DFT results

HISS gives H interstitial near the nitrided SiO2/4H-SiC interface on the polar faces (1.0 Å into the 4H-SiC from interface 1, the Si face, (0001), of 4H-SiC against nitrided SiO2, bonded to 1 C + 1 Si at charge +1, bonded to 2 Si at charge -1, Fermi level at the VBM of 4H-SiC, against H2 molecules) (remark: one site in one model; its depth differs with its charge; not checked against measurements) an E^f (q = -1) of 4.55 eV.

RPBE on rescaled PBEsol geometries gives the S adatom on the (111) surface of cubic copper (Cu) (Fm-3m) (step adsorption of S on unreconstructed Cu(557), A steps ({100} microfacets), 12.4 Å wide terraces, 1 S per 7.6 Å of step, binding to 2 Cu in the edge row, 2 at the step bottom and 1 in the terrace) (remark: not checked against measurements) an energy relative to the most stable terrace site of -0.32 eV.

harmonic transition-state theory on RPBE//rev-vdW-DF2 predicts that N2H4* dissociation to NH2NH* and H* on the Ru(0001) surface with 1.3 preadsorbed EtCp ligands per nm² (surface cell area 1.59 nm²) (remark: any barrier to entering the layer is left out) has a log10 of the probability of reaction per impinging gas molecule at 300 °C, provided the layer does not block it of -7.3.

r2SCAN+rVV10 gives a free-standing (100) film of 6 cation layers cut from polar orthorhombic (Pca21) Hf0.5Zr0.5O2 (polar axis c, Hf and Zr in alternate planes, in-plane lattice relaxed, with areas as cut, bare, faces named by its polarization as cut) (remark: not checked against measurements; the film left that phase as it relaxed, and what it became depends on the search) a lower principal in-plane strain from the bulk's lattice (positive if tensile) of -5.98 %, a higher principal in-plane strain from the bulk's lattice (positive if tensile) of 7.44 % and an energy gained by relaxing the in-plane lattice of 113.8 meV per cation.

CCSD(T)//ωB97X-D3(BJ) gives Ni(CO)(PH3)(g) dissociating to Ni(CO)(g) and PH3(g) (remark: not checked against measurements; some of this molecule's thresholds have a large triples correction) a bond strength (BDE, 0 K) of 1.55 eV.

transition-state theory with Eckart tunneling on ωB97M-V//ωB97X-D3(BJ) predicts that the gas-phase reaction Ru(C2H5)Cp(CO) + HOSiH2OSiH2OH → RuH(OSiH2OSiH2OH)(C2H5)Cp(CO) (second reactant: a molecular model of a pair of neighbouring silanols; surface modeled: silica) (remark: not checked against measurements; a proton relay through the neighboring OH wasn't searched, and can be far lower) has a log₁₀ of the second-order rate constant (cm³ molecule⁻¹ s⁻¹) in the infinite-pressure limit at 100 °C of -27.0, a log₁₀ of the second-order rate constant (cm³ molecule⁻¹ s⁻¹) in the infinite-pressure limit at 200 °C of -24.9, a log₁₀ of the second-order rate constant (cm³ molecule⁻¹ s⁻¹) in the infinite-pressure limit at 300 °C of -23.5 and a log₁₀ of the second-order rate constant (cm³ molecule⁻¹ s⁻¹) in the infinite-pressure limit at 400 °C of -22.5.

transition-state theory with Eckart tunneling on PBE0-D3(BJ)//ωB97X-D3(BJ) predicts that the gas-phase ligand-exchange reaction GaF3 + SiH2Cl2 → GaClF2 + SiH2ClF (remark: not checked against measurements; overstated, as the saddle lies below the reactants) has a log₁₀ of the second-order rate constant (cm³ molecule⁻¹ s⁻¹) in the infinite-pressure limit at 100 °C of -10.4, a log₁₀ of the second-order rate constant (cm³ molecule⁻¹ s⁻¹) in the infinite-pressure limit at 200 °C of -11.2, a log₁₀ of the second-order rate constant (cm³ molecule⁻¹ s⁻¹) in the infinite-pressure limit at 300 °C of -11.7 and a log₁₀ of the second-order rate constant (cm³ molecule⁻¹ s⁻¹) in the infinite-pressure limit at 400 °C of -12.0.

HSE06 on r2SCAN geometries predicts that a Zn atom (bonded to 5 O; 3.65 Å from the defect) at an O vacancy (charge +2; the missing O was bonded to 1 In and 2 Zn; nearest metals Zn at 2.2 Å, In at 2.6 Å, Zn at 2.9 Å, Zn at 3.2 Å and In at 3.2 Å) in amorphous In-Ga-Zn-O (In:Ga:Zn = 3:1:2) (remark: such values missed their lab check; a learned potential made the glass; the sign means little, as η is near 1) has a ⁶⁷Zn quadrupole coupling constant (C_Q) of -31.1 MHz.

r²SCAN gives an O atom (bonded to 2 In and 1 Ga; 3.40 Å from the defect) at an O vacancy holding one H (charge +1; as H on metal; the missing O was bonded to 1 In and 2 Ga; nearest metals Ga at 1.9 Å, Ga at 2.1 Å, In at 2.3 Å, Zn at 2.8 Å and Zn at 3.1 Å) in glassy InGaZnO4 (remark: not checked against measurements; a learned potential made the glass; includes a lasting rearrangement of the glass; without the cell's charged background, about 0.2 eV higher per unit of positive charge; with the core hole its sign may differ) an initial-state O 1s binding energy relative to the average for oxygen in the defect-free film of -0.21 eV and a ΔEB(O 1s, initial state) with respect to the same site in the defect-free cell of 0.38 eV.

HSE06 gives an oxygen divacancy in cubic yttrium sesquioxide (charge -1, spin 1/2, about C2 symmetry, nucleus: O with 4 Y at 2.22 to 2.32 Å, 4.58 Å from the atom with the most spin, mean of 2 alike) a ¹⁷O hyperfine coupling (Axx + Ayy + Azz)/3 of -4.62 MHz, a ¹⁷O dipolar hyperfine coupling T (A∥ = a_iso + 2T) of -0.83 MHz, an eQV_zz/h at the ¹⁷O nucleus of -0.68 MHz, an electric field gradient asymmetry parameter of 0.45, a local spin population from Voronoi analysis of 0.021 electrons and a net s-electron spin within the atom's projector augmented-wave sphere of 0.001 electrons.

r2SCAN+rVV10 gives a surface O atom (bonded to 4 Zr; 2.1 Å below the surface's top heavy atom; one of 6 alike) of bare monoclinic ZrO2(-111) a shortest O–Zr bond of 2.12 angstrom and a longest O–Zr bond length of 2.34 angstrom.

ωB97M-V//ωB97X-D3(BJ) gives the gas-phase dissociation guan → (CH3)2CHNC(N(CH3)2)NC(CH3)2 + H (parent molecule: the neutral radical of the N,N'-diisopropyl-2-dimethylamidoguanidinato ligand) (remark: not checked against measurements) a bond strength (BDE, 0 K) of 1.10 eV.

r²SCAN gives an extra Cu atom in hydrogenated amorphous silicon, with 10% H (charge -1, Fermi level at mid-gap, mean over cells' lowest sites) (remark: not checked against measurements; a learned potential made the glass; the glass settled further in some cells) an incorporation energy with respect to bulk Cu of 0.30 eV and an incorporation energy relative to an isolated Cu atom of -3.60 eV.

ωB97M-V/SMD//B3LYP-D4 predicts that the first transition state in the aqueous oxidation of the Si-H bond of SiH(SiH3)2-H (a cluster model of silicon) by HO2⁻ (3 further explicit waters, etchant at 1 mol/L, multistep oxidation; at this point: Si-O forms) has a Wiberg bond index of the Si–H bond to the leaving group of 0.83, an IAO atomic charge at the Si centre of 0.30 e, an IAO atomic charge on the departing H atom of -0.23 e and a WBI of the forming Si–O bond of 0.20.

LAK on r2SCAN geometries predicts that an O atom (bonded to 2 Ga and 1 Zn at 1.79 to 2.10 Å) in amorphous In-Ga-Zn-O (In:Ga:Zn = 1:1:4) (no defects, quench #2) (remark: such values missed their lab check; a learned potential made the glass) has an oxygen-17 quadrupolar coupling C_Q of 4.39 MHz.

r²SCAN predicts that rhombohedral aluminum(III) oxide (Al2O3) (R-3c) (corundum structure, uniaxial tension along [10-11], all other stress components relaxed) has a lateral strain ε_lat parallel to [-12-10] at 1% axial extension of -0.1 %, a lateral strain ε_lat parallel to [-12-10] at 2.5% axial extension of -0.2 %, a lateral strain ε_lat parallel to [-12-10] at 5% axial extension of -0.4 %, a lateral strain ε_lat parallel to [-12-10] at 7.5% axial extension of -0.4 %, a lateral strain ε_lat parallel to [-12-10] at 10% axial extension of -0.3 % and a lateral strain ε_lat parallel to [-12-10] at 12.5% axial extension of 0.0 %.